| formula | space group | functional | result |
|---|---|---|---|
| Cu2MnSnTe2S2 | No. 5 | r²SCAN | average Bader charge of Cu 0.40 e; average Bader charge of Mn 1.08 e; average Bader charge of Sn 1.10 e; average Bader charge of Te -0.54 e; average Bader charge of S -0.95 e |
| TlFeOsO6 | No. 149 | r2SCAN+U | average Bader charge of Tl 1.66 e; average Bader charge of Fe 1.94 e; average Bader charge of Os 2.58 e; average Bader charge of O -1.03 e |
| Fr4H2S | No. 122 | r2SCAN+rVV10 | average Bader charge of Fr 0.75 e; average Bader charge of H -0.76 e; average Bader charge of S -1.47 e |
| TbPt2Si | No. 62 | r²SCAN | average Bader charge of Tb 1.71 e; average Bader charge of Pt -1.18 e; average Bader charge of Si 0.66 e |
| Sr4BiSbO | No. 107 | r2SCAN+rVV10 | average Bader charge of Sr 1.41 e; average Bader charge of Bi -2.04 e; average Bader charge of Sb -2.05 e; average Bader charge of O -1.55 e |
| BPBr6 | No. 62 | r2SCAN+rVV10 | average Bader charge of B 1.48 e; average Bader charge of P 0.84 e; average Bader charge of Br -0.39 e |
| LaAu9Zn3 | No. 12 | r²SCAN | average Bader charge of La 1.78 e; average Bader charge of Au -0.39 e; average Bader charge of Zn 0.57 e |
| HfTiFe2Rh2Al2 | No. 115 | r²SCAN | average Bader charge of Hf 1.56 e; average Bader charge of Ti 1.46 e; average Bader charge of Fe -0.94 e; average Bader charge of Rh -2.26 e; average Bader charge of Al 1.70 e |
| SnNb3(PO4)6 | No. 146 | r²SCAN | average Bader charge of Sn 2.81 e; average Bader charge of Nb 2.92 e; average Bader charge of P 3.92 e; average Bader charge of O -1.46 e |
| Ca4RuZn | No. 15 | r²SCAN | average Bader charge of Ca 1.14 e; average Bader charge of Ru -2.52 e; average Bader charge of Zn -2.05 e |
| LaBi3Mn8O20 | Pm | r2SCAN+U | average Bader charge of La 2.21 e; average Bader charge of Bi 2.04 e; average Bader charge of Mn 1.91 e; average Bader charge of O -1.18 e |
| RbSi | No. 218 | r²SCAN | average Bader charge of Rb 0.74 e; average Bader charge of Si -0.74 e |
| C12H14Cl2N2 | Pnnm | r2SCAN+rVV10 | average Bader charge of C 0.20 e; average Bader charge of H 0.13 e; average Bader charge of N -1.34 e; average Bader charge of Cl -0.79 e |
| TlLaHgTe3 | No. 63 | r2SCAN+rVV10 | average Bader charge of Tl 0.53 e; average Bader charge of La 1.73 e; average Bader charge of Hg -0.03 e; average Bader charge of Te -0.74 e |
| Hf3Fe2Ir | No. 123 | r²SCAN | average Bader charge of Hf 1.42 e; average Bader charge of Fe -1.25 e; average Bader charge of Ir -1.76 e |
| C10H20N2NiS4 | No. 14 | r2SCAN+rVV10 | average Bader charge of N -1.28 e; average Bader charge of H 0.04 e; average Bader charge of Ni 0.56 e; average Bader charge of C 0.17 e; average Bader charge of S -0.09 e |
| RbSnO(AsO4) | No. 33 | r²SCAN | average Bader charge of Rb 0.89 e; average Bader charge of Sn 2.64 e; average Bader charge of As 2.85 e; average Bader charge of O -1.27 e |
| Mn4SiO4(TeO3)Br2 | No. 11 | r2SCAN+U+rVV10 | average Bader charge of Mn 1.53 e; average Bader charge of Si 3.30 e; average Bader charge of O -1.47 e; average Bader charge of Te 2.29 e; average Bader charge of Br -0.69 e |
| CeCuGeH | P-3m1 | r²SCAN | average Bader charge of Ce 1.60 e; average Bader charge of Cu -0.29 e; average Bader charge of Ge -0.83 e; average Bader charge of H -0.48 e |
| LiMnAs | No. 129 | r²SCAN | average Bader charge of Li 0.87 e; average Bader charge of Mn 0.84 e; average Bader charge of As -1.71 e |
| Ba3Pt4As4 | No. 71 | r²SCAN | average Bader charge of Ba 1.34 e; average Bader charge of Pt -0.74 e; average Bader charge of As -0.26 e |
| Mg6AuZn2 | No. 164 | r²SCAN | average Bader charge of Mg 1.30 e; average Bader charge of Au -2.54 e; average Bader charge of Zn -2.62 e |
| SrCoAl6 | No. 123 | r²SCAN | average Bader charge of Sr 1.26 e; average Bader charge of Co -3.34 e; average Bader charge of Al 0.35 e |
| YZrNi10 | No. 47 | r²SCAN | average Bader charge of Y 1.73 e; average Bader charge of Zr 1.77 e; average Bader charge of Ni -0.35 e |
| Ca2Pd4AgSn3 | No. 115 | r²SCAN | average Bader charge of Ca 1.46 e; average Bader charge of Pd -0.81 e; average Bader charge of Ag -0.20 e; average Bader charge of Sn 0.17 e |
| CuAg5Au2 | No. 55 | r²SCAN | average Bader charge of Cu 0.26 e; average Bader charge of Ag 0.08 e; average Bader charge of Au -0.34 e |
| Rh2(SeO3)3 | No. 176 | r²SCAN | average Bader charge of Rh 1.47 e; average Bader charge of Se 2.07 e; average Bader charge of O -1.02 e |
| C8H20F4O4Te | No. 4 | r2SCAN+rVV10 | average Bader charge of C 0.47 e; average Bader charge of H 0.04 e; average Bader charge of O -1.13 e; average Bader charge of Te 2.73 e; average Bader charge of F -0.72 e |
| Ti2FePt9 | No. 123 | r²SCAN | average Bader charge of Ti 1.70 e; average Bader charge of Fe 1.04 e; average Bader charge of Pt -0.49 e |
| Ni12PtSb3 | No. 123 | r²SCAN | average Bader charge of Ni -0.02 e; average Bader charge of Pt -0.68 e; average Bader charge of Sb 0.31 e |
| CuGa2Se3Br | Cm | r2SCAN+rVV10 | average Bader charge of Cu 0.44 e; average Bader charge of Ga 1.10 e; average Bader charge of Se -0.71 e; average Bader charge of Br -0.50 e |
| Fr2PuO2Br4 | P21/c | r2SCAN+U | average Bader charge of Fr 0.89 e; average Bader charge of Pu 2.50 e; average Bader charge of O -0.80 e; average Bader charge of Br -0.67 e |